mTASK predicts that HfWZn4 (F-43m, no. 216) (remark: doubtful: the average over energy may be far from the value at the Fermi level itself, and can even change the other way) has a near-Fermi-level density of states (DOS, window half-width ≈ 0.4 eV) of 0.467 states/eV per atom.

HSE06 gives the Rb2CdSbH(010) surface (P21/m, no. 11) (film 9.4 angstroms in thickness) an electron affinity χ of 1.6 eV.

r²SCAN gives a neutral missing strontium atom in SrIr2B2 (Fddd, no. 70) (periodic cell with 30 atoms) a near-Fermi-level density of states (DOS, window half-width ≈ 0.4 eV) of 0.194 states/eV per atom.

r²SCAN gives a neutral W-on-Se antisite (site 2 of 3) in WSn3S5Se3 (Cm) (24-atom cell, from the pure elements) a ΔEf of 3.9 eV.

PET-OMAD-S (machine-learned potential) gives the Ag2GeSbS4(010) surface (Pmn21, no. 31) (film 12.0 angstroms in thickness) a specific surface energy of 0.2 J m⁻².

PBEsol gives the MnIr3(111) surface (Pm-3m, no. 221) (film 8.7 angstroms in thickness) a near-Fermi-level density of states (DOS, window half-width ≈ 0.2 eV) of 1.141 states/eV per atom, a DOS spin polarization near EF of 13.39 % and a maximum spin magnetic moment on a single atom of 3.141 μ_B.

HSEsol gives the L-Mg2NF(110) surface (film 4.4 angstroms in thickness) a computed minimum direct energy gap of 1.065 eV.

r2SCAN+SOC gives the (001) surface of BaIrIn2 (Cmcm) (8.1 Å film) a near-Fermi-level density of states (DOS, window half-width ≈ 0.2 eV) of 0.618 states/eV per atom.

PBEsol predicts that a (110) film of CrRh4 (about 13 Å thick ({210} on the underlying cubic axes), with Co for the outermost Rh) has an electron work function of 4.7 eV.

HSE12s gives the (11-20) surface of BeZn4S3Te2 (R3m) (5.9 Å film) (remark: doubtful: it includes the strain energy of another functional's geometry) a specific surface energy of 0.2 J m⁻².

r2SCAN+D3(BJ)-ATM gives a sheet of InGa5Se5S (Cm) (2 layers) (remark: doubtful) an electron affinity χ of 3.7 eV.

HSE06 gives a substitutional nitrogen impurity at the oxygen site (site 6 of 6) in CaLaFeSnO6 (Pc, no. 7) (1 in every 24 substituted) (remark: not the ground state) a ΔE_sub of 5.1 eV.